Calculated properties

Calculations on cubic BeNiLiSi (F-43m, cubic) with GGA-PBEsol yield a resistivity at 300 K of 7.9 μΩ cm.

Calculations on tetragonal Pt2Li3H3 (I4/mmm, tetragonal) with r²SCAN yield a resistivity at 300 K of 9.6 μΩ cm.

With r²SCAN, we obtain for tetragonal NbSiP (P4/nmm, tetragonal) a resistivity at 300 K of 50.1 μΩ cm.

Calculations on cubic SnNb6Sb (Pm-3, cubic) with GGA-PBEsol yield a resistivity at 300 K of 140.6 μΩ cm.

Calculations on tetragonal zirconium silicon selenide (ZrSiSe) (P4/nmm, tetragonal) with GGA-PBEsol yield a resistivity at 300 K of 20.2 μΩ cm.

With GGA-PBEsol, we obtain for NaCl-type ThGe a resistivity at 300 K of 28.7 μΩ cm.

With GGA-PBEsol, we obtain for orthorhombic RhZr (Cmcm, orthorhombic) a resistivity at 300 K of 20.8 μΩ cm.

Calculations on tetragonal RuThSi3 (I4mm, tetragonal) with r²SCAN yield a resistivity at 300 K of 28.0 μΩ cm.

Calculations on rhombohedral Cu2YLi2As2 (R-3m, rhombohedral) with r²SCAN yield a resistivity at 300 K of 57.4 μΩ cm.

With GGA-PBEsol, we obtain for monoclinic Ag3PdSr2 (Cm, monoclinic) a resistivity at 300 K of 11.9 μΩ cm.

Calculations on orthorhombic Sn4La2Li (Amm2, orthorhombic) with r²SCAN yield a resistivity at 300 K of 37.9 μΩ cm.

With GGA-PBEsol, we obtain for hexagonal ZnRhCaH (P-6m2, hexagonal) a resistivity at 300 K of 7.6 μΩ cm.

With r²SCAN, we obtain for rhombohedral CuSrK2 (R-3m, rhombohedral) a resistivity at 300 K of 6.6 μΩ cm.

Calculations on CaRuB4 (Cmmm) with r²SCAN yield a resistivity at 300 K of 28.4 μΩ cm.

With GGA-PBEsol, we obtain for cubic Os2TiHf (Fm-3m, cubic) a resistivity at 300 K of 5.2 μΩ cm.

Experimentally, KCu4S3 (P4/mmm) has a resistivity of 250 μΩ cm (298 K). Calculations on KCu4S3 (P4/mmm) with r²SCAN yield a resistivity at 300 K of 82.2 μΩ cm.